Calculated properties

HSE06 hybrid DFT predicts that LiCu2InTiSe4 in P-42m has an electron effective mass m* of 1.04 m_e. rVV10 gives triclinic C28H26Sn2 in P-1 (remark: doubtful: two programs disagree under rVV10) an electron effective mass m* of 2.42 m_e. GGA-PBEsol predicts that triclinic SrCaSi4O10 in P1 has an electron effective mass m* of 0.42 m_e. LMBJ predicts that monoclinic YLuGe2O7 in C2 has an electron effective mass m* of 0.57 m_e. GAM predicts that tetragonal MgCd2ZnS4 in P-42m has an electron effective mass m* of 0.21 m_e. DFT-LDA predicts that monoclinic Si2H2Cl4 in P2_1/c (uniaxial strain ∥ [001]: +1%) (remark: doubtful) has an electron effective mass m* of 1.64 m_e. HSE06 hybrid DFT gives orthorhombic Cs2GeClBr3 in Immm (-3% (001) biaxial strain, out-of-plane dimension fixed) an electron effective mass m* of 0.17 m_e. WC predicts that SrCdTi2N4 in P4mm (remark: doubtful: the gap is so narrow that the bands may be inverted) has an electron effective mass m* of 0.38 m_e. PBEsol+D3(BJ) gives C14H8N2 in P21 (remark: doubtful: this method may have relaxed the cell to another structure than the given one) an electron effective mass m* of 2.36 m_e. AM05 predicts that monoclinic Pb3STeSe in C2/m (remark: doubtful) has an electron effective mass m* of 0.13 m_e. r2SCAN meta-GGA predicts that cubic Ba2ZnWO6 in Fm-3m (keeping the Sr2ZnWO6 lattice) has an electron effective mass m* of 1.50 m_e. HSE06 hybrid DFT gives a sheet of WMo2S6 (+1.5% biaxial strain in its plane) an electron effective mass m* of 0.31 m_e. r2SCAN meta-GGA gives Li4Tl2Al2Se3S5 in P1 an electron effective mass m* of 0.40 m_e. r2SCAN+rVV10+SOC gives tetragonal CSe2 in P4_2/mnm (remark: doubtful) an electron effective mass m* of 1.12 m_e. vdW-DF2 gives rhombohedral HfSeI2 in R3m an electron effective mass m* of 2.05 m_e. r2SCAN meta-GGA predicts that rhombohedral LaYO3 in R-3 (+1.5% biaxial strain parallel to (11-20)) has an electron effective mass m* of 0.61 m_e. r2SCAN+D3(BJ) gives tetragonal LiYO2 in P4/nmm (keeping the LiBiO2 lattice) an electron effective mass m* of 0.61 m_e. r2SCAN+rVV10 predicts that C12H9NOS2 in P21/c (remark: doubtful) has an electron effective mass m* of 3.93 m_e. BLYP predicts that trigonal CsHgTlCl6 in P312 has an electron effective mass m* of 0.85 m_e. DFT-LDA predicts that triclinic C10H8N2S in P-1 (under 4.5 GPa pressure) has an electron effective mass m* of 2.51 m_e. HSE06 hybrid DFT predicts that Na2SnBrI3 in I4mm (at 6 GPa) has an electron effective mass m* of 0.05 m_e. HSE06 hybrid DFT gives tetragonal ZrGeO4 in P4/nbm (+2% biaxial strain parallel to (001)) an electron effective mass m* of 1.53 m_e. r2SCAN meta-GGA gives rhombohedral Mg2ZrSiO6 in R3 an electron effective mass m* of 1.74 m_e. r2SCAN+D3(BJ) gives C14H14Cl2HgN2O in P-1 (remark: doubtful) an electron effective mass m* of 3.14 m_e.